- bare W(100), one impact of a neutral 15 eV He atom, incident along the normal, on a line that passes 1.19 Å from W at the top and 1.11 Å from W 1.5 Å below the top, slab at 0 K, depths below the host's highest atom, negative above it: r2SCAN molecular dynamics (remark: one trajectory, not a mean) depth coordinate of the projectile at time 16.6 fs 0.34 angstrom, depth coordinate of the projectile at time 20.6 fs 0.26 angstrom, depth coordinate of the projectile at time 23.9 fs -0.07 angstrom, depth coordinate of the projectile at time 24.5 fs -0.14 angstrom, depth coordinate of the projectile at time 33 fs -1.41 angstrom, depth coordinate of the projectile at time 40.7 fs -2.82 angstrom
- pristine Si(100) in the p(2×2) asymmetric-dimer structure, one impact of a neutral 5 eV Cl atom, 0° off-normal, 0 K slab, initial line of flight 1.79 Å from Si in the top layer and 0.84 Å from Si at z = 1.4 Å, depth z positive into the slab from the outermost host atom: r2SCAN molecular dynamics (remark: one trajectory, not a mean) depth coordinate of the projectile at time 59.3 fs -0.24 angstrom, depth coordinate of the projectile at time 80.6 fs 0.22 angstrom, depth coordinate of the projectile at time 109.8 fs 0.54 angstrom, depth coordinate of the projectile at time 151.8 fs 0.36 angstrom, depth coordinate of the projectile at time 193.8 fs -0.11 angstrom, depth coordinate of the projectile at time 235.8 fs -0.51 angstrom
- bare Pt(111), one impact of a neutral 6.8 eV Xe atom, incident at 45° from the normal, on a line that passes 1.61 Å from Pt at the top and 0.84 Å from Pt at the top, slab at 0 K, depths below the host's highest atom, negative above it: r2SCAN molecular dynamics (remark: one trajectory, not a mean) depth coordinate of the projectile at time 1.3 fs -4.34 angstrom, depth coordinate of the projectile at time 24 fs -3.83 angstrom, depth coordinate of the projectile at time 44.4 fs -3.37 angstrom, depth coordinate of the projectile at time 64.9 fs -2.91 angstrom, depth coordinate of the projectile at time 85.6 fs -2.46 angstrom, depth coordinate of the projectile at time 108.6 fs -2.10 angstrom
- bare monoclinic HfO2(-111) slab, one impact of a neutral 25 eV He atom, incident along the normal, aimed at a point 0.1 Å from the highest Hf atom, on a line that passes 1.69 Å from O at the top and 0.10 Å from Hf 0.9 Å below the top, slab at 0 K, depths below the host's highest atom, negative above it: r2SCAN molecular dynamics (remark: one trajectory, not a mean) depth coordinate of the projectile at time 13.4 fs -1.28 angstrom, depth coordinate of the projectile at time 15.4 fs -1.92 angstrom, depth coordinate of the projectile at time 17.3 fs -2.56 angstrom
- amorphous SiO2 with 4.1 Si-CH3 per nm², one impact of a neutral 25 eV Ar atom, incident along the normal, aimed at a point 0.1 Å from the highest Si atom, on a line that passes 1.28 Å from H 1.7 Å above the top and 1.40 Å from C 0.8 Å above the top, slab at 0 K, depths below the host's highest atom, negative above it: r2SCAN molecular dynamics (remark: one trajectory, not a mean; a learned potential made the glass) depth coordinate of the projectile at time 37.2 fs -0.98 angstrom, depth coordinate of the projectile at time 54.2 fs -1.04 angstrom, depth coordinate of the projectile at time 70.6 fs -1.53 angstrom, depth coordinate of the projectile at time 85.6 fs -2.02 angstrom, depth coordinate of the projectile at time 116 fs -3.01 angstrom, depth coordinate of the projectile at time 130.8 fs -3.50 angstrom
- clean (100) surface of Si0.5Ge0.5 with a p(2×2) arrangement of buckled dimers, one impact of a neutral 50 eV Ar atom, incident at 75° from the normal, on a line that passes 1.98 Å from Ge at the top and 1.95 Å from Si 0.9 Å below the top, slab at 0 K, depths below the host's highest atom, negative above it: r2SCAN molecular dynamics (remark: one trajectory, not a mean) depth coordinate of the projectile at time 26.3 fs -1.75 angstrom, depth coordinate of the projectile at time 30.6 fs -1.67 angstrom, depth coordinate of the projectile at time 50.2 fs -1.44 angstrom, depth coordinate of the projectile at time 69.2 fs -1.63 angstrom, depth coordinate of the projectile at time 94.7 fs -2.13 angstrom, depth coordinate of the projectile at time 116 fs -2.73 angstrom
- restructured model of amorphous Si3N4 containing NH2 and NH, one impact of a neutral 5 eV H atom, incident at 90° to the surface plane, undeflected path 1.12 Å from N and 0.41 Å from Si, respectively 4.2 and 5.2 Å beneath the highest host atom, depth positive below that atom, target temperature 0 K: r2SCAN molecular dynamics (remark: one trajectory, not a mean; a learned potential made the glass) depth coordinate of the projectile at time 12.5 fs 2.89 angstrom, depth coordinate of the projectile at time 14.6 fs 3.51 angstrom, depth coordinate of the projectile at time 18.1 fs 4.22 angstrom, depth coordinate of the projectile at time 23.1 fs 3.73 angstrom, depth coordinate of the projectile at time 34.5 fs 1.89 angstrom, depth coordinate of the projectile at time 46.3 fs -0.43 angstrom